First-principles data

crystal; symmetry; case; functional; remark; result
boron-doped GaN, hexagonal BN-like polymorph with planarity enforced, 8.33% cation-site doping; -; in-plane cell vectors of the wurtzite phase's (0001) plane scaled by -2% biaxial strain, one special quasi-random Ga44B4N48 cell; r2SCAN+rVV10; not checked against measurements; "a-axis lattice parameter 3.063 Å; unit-cell dimension along the c axis 5.658 Å"
ScAl3; Pm-3m; freestanding (111) thin film (t = 1.89 nm), 8-atomic-layer slab, ordered O adsorption on the top side at a coverage of 3.5 × 10¹⁴ atoms/cm², conduction along [10-1] at 300 K; DFT-r2SCAN; not checked against measurements; "width-normalized ballistic conductance at ΔEF = -0.2 eV 9.74 G₀/nm; width-normalized ballistic conductance at ΔEF = -0.1 eV 8.32 G₀/nm; width-normalized ballistic conductance at ΔEF = +0.1 eV 7.65 G₀/nm; width-normalized ballistic conductance at ΔEF = +0.2 eV 8.74 G₀/nm"
the gas-phase reaction GaMe2(Me-amd) → GaMe2 + Me-amd; -; Me-amd: N,N'-dimethylacetamidinato; PBE0-D3(BJ); not checked against measurements; "ΔH_diss(298 K) of the bond 391.0 kJ/mol; reaction entropy at 298 K and 1 bar 185 J/(mol K)"
amorphous In-Ga-Zn-O (In:Ga:Zn = 2:1:1); -; "O atom (bonded to 3 In; 3.69 Å from the defect) at interstitial H (charge -1; as H on metal; nearest metals Ga at 1.9 Å, In at 2.0 Å, Zn at 2.5 Å, In at 3.0 Å and In at 3.1 Å)"; LAK on r2SCAN geometries; "such values missed their lab check; a learned potential made the glass; usually not the lowest form at this charge"; ¹⁷O quadrupolar coupling constant C_Q 4.40 MHz
(110) surface of silicon with every outermost atom terminated by a single hydrogen atom; -; etch step (*Si)(*SiH)2SiH + HF(g) + H2O(g) → (*Si)(*SiH)2SiF + H2(g) + H2O(g) (HF replacing H, with H2O as the proton's relay), lateral cell size: 1.25 nm²; r2SCAN+rVV10; its k-points omit Γ, so the gap may be too wide; "computed electronic band gap of the thin slab prior to the step, with surface states included 2.07 eV; computed Eg of the thin slab at the TS, surface states included 2.01 eV; computed electronic band gap of the thin slab model at the end of the step, including surface states, with any evolved gas removed 2.08 eV"
wurtzite GaN; P6_3mc; gallium antisite on the nitrogen site, charge +3, spin 1/2, about Cs symmetry, nucleus: Ga with 3 N at 1.85 to 1.99 Å and 1 Ga at 2.39 Å, 2.39 Å from the atom with the most spin, mean of 2 alike; r2SCAN on HSE06 geometries; "this charge is never the stable one; the isotropic part lacks core polarization; in a test radical the isotropic part was over 25% off the all-electron value"; "A_iso(⁶⁹Ga) 56.4 MHz; b(⁶⁹Ga) (axial hf term, A∥ = a + 2b) 17.9 MHz"
am-InGaZnO4; -; "O atom (bonded to 1 In, 1 Ga and 2 Zn; 2.71 Å from the defect) at an O vacancy holding one H (charge +1; as H on metal; the missing O was bonded to 2 In and 2 Zn; nearest metals In at 2.0 Å, Zn at 2.2 Å, Zn at 2.2 Å, In at 2.6 Å and Zn at 3.2 Å)"; DFT-r2SCAN; "not checked against measurements; a learned potential made the glass; without the cell's charged background, about 0.2 eV higher per unit of positive charge; with the core hole its sign may differ"; "O 1s binding energy shift in the initial-state approximation, relative to the O mean in the pristine film 0.56 eV; O 1s binding energy shift in the initial-state approximation, relative to the same atom without the defect 0.36 eV"
gas-phase ion-pair formation e⁻ + YH(OMe)2 → YH(OMe)⁺ + OCH3⁻ + e⁻; -; -; B2GP-PLYP-D3(BJ)//ωB97X-D3(BJ); not checked against measurements; thermodynamic energy threshold E_thr at 0 K 9.19 eV
gas-phase reaction MgCp2(NH2Me) → MgCp2 + MeNH2; -; -; a collision-limit estimate on ωB97M-V//PBE0-D3(BJ); "not checked against measurements; at the collision or kT/h limit"; upper limit of log10 k∞ (k∞ in s⁻¹) at 300 °C 13.1
heterostructure of monolayer Bi2Se3 on polar monolayer α-In2Se3; -; 1×1 cell on a 1×1 polar layer, mismatch taken up by the polar layer, as its dipole flips from pointing away from Bi2Se3 to pointing at it; rev-vdW-DF2; not checked against measurements; "(E_final − E_initial)/A 1.67 meV Å⁻²; change in the interlayer electrostatic potential offset (mean over Bi2Se3 atoms minus mean over polar-layer atoms) 0.979 V"
WF6/W(110), clean surface; -; 0.88 intact molecules per nm²; r2SCAN+rVV10; "this method missed its lab check; at best metastable, as a reacted form is lower in r2SCAN+rVV10"; Ead (negative values indicate attraction to the surface) -2.19 eV
amorphous HfO2 with 6.7 OH per nm²; -; "reaction O-H* + HfCp(NMe2)3 → O-Hf(C5H5)(NMe2)2* + HNMe2 (HfCp(NMe2)3 = (cyclopentadienyl)tris(dimethylamido)hafnium) at a full inhibitor layer of butanoic acid (bound by nPrCOOH + OH* → C4H7O2* + H2O; 5.0 per nm²), 1.19 nm² cell"; ωB97M-V//r2SCAN+rVV10; "not checked against measurements; from a constrained structure, not a true saddle; one patch of a glass that a learned potential made"; "ΔE‡ relative to the separated reactants 7.63 eV; Ea from the adsorbed state 8.61 eV; ETS(inhibited) − ETS(uninhibited), each at its best site 9.44 eV"